Simulation summary

Formula, Symmetry, Theory, Remark, ΔH_f [eV atom⁻¹], expt.
MgZn₂Se₃, I4̄m2, GGA-PBEsol, -, -0.84, -
GeBiTe3, P-31m, rVV10, -, -0.14, -
Tb₂Co₂Al, Immm, PET-OMat-S (machine-learned potential), -, -0.38, -
HfTi3N, Amm2, optB86b-vdW, doubtful: it includes the strain energy of another functional's geometry, -0.80, -
Zr₅Ni₂, C2/c, r2SCAN+rVV10, -, -0.20, -
hexagonal zinc metatitanate, -, HSE06, -, -2.54, formation enthalpy = -309.1 kcal/mol (298 K)
ZrTiNi₄Te₆, Pm, r2SCAN+D3(BJ), -, -0.56, -
Cs2As3, Fmmm, r²SCAN, -, -0.60, -
CdHg₂ZnS₄, I4̄2m, GGA-PBEsol, -, -0.46, -
BaAl2S4, P4/nbm, GGA-PBEsol, -, -1.52, -
Pd₆CuZn₂, Fmmm, SOGGA, doubtful: it includes the strain energy of another functional's geometry, -0.31, -
ScFe₂SiC, Cmcm, SevenNet-l3i5 (machine-learned potential), -, -0.57, -
Ti₂TaNb₈, C2/m, PET-OMat-S (machine-learned potential), -, 0.02, -
HfZrS₂Te₂, P2/m, MS0, doubtful: it includes the strain energy of another functional's geometry, -1.25, -
Li₂AgAsS₄, I4̄2m, MACE-MPA-0+D3(BJ) (machine-learned potential), -, -0.66, -
CdZn3Se2Te2, P3m1, r²SCAN, -, -0.63, -